Calculated properties

Formula  Case  Method  Remark  Result
Si(100)-(2×1), with one Cl on each dimer atom, then modified (Cl replaced by F: 5.1 per nm²)  recoil ejection of SiF from the surface, kick along the outward normal to the group SiF as a whole, which has 3 Si-Si bonds to the surface and whose Si lies 1.93 Å below the highest atom, 1.18 nm² cell at 0 K  r2SCAN+rVV10 on r2SCAN geometries  the same calculation in r2SCAN missed its lab check on differences between elements' cohesive energies  energy to remove a neutral SiF fragment to infinity without any relaxation 6.49 eV
rearranged amorphous Si3N4 with F and NH  recoil ejection of NH from the surface, outward momentum normal to the surface imparted to the entire NH moiety, attached via 2 N–Si bonds with its N lying 0.68 Å beneath the topmost atom, 1.16 nm² simulation cell, 0 K  HSE06 on r2SCAN geometries  not checked against measurements; a learned potential made the glass  energy to remove a neutral NH fragment to infinity without any relaxation 6.89 eV
α-quartz SiO2(10-10) with 7.6 vicinal silanols per nm²  recoil ejection of H from the surface, PKA: outermost H with 1 H–O bond to the surface, direction: outward normal, cell: 1.31 nm², temperature: 0 K  r2SCAN+rVV10 on r2SCAN geometries  not checked against measurements  vertical dissociation energy for removing a neutral hydrogen atom at fixed geometry 5.79 eV
(2×1)-reconstructed Si0.5Ge0.5(100) surface with one H bonded to each dimer atom and 1.6 HCl per nm² added afterward  recoil ejection of SiH2 from the surface, kick along the outward normal to the group SiH2 as a whole, which has 1 Si-Si and 1 Si-Ge bonds to the surface and whose Si lies 1.87 Å below the highest atom, 1.22 nm² cell at 0 K  RPBE on r2SCAN geometries  not checked against measurements  energy to remove a neutral SiH2 fragment to infinity without any relaxation 4.13 eV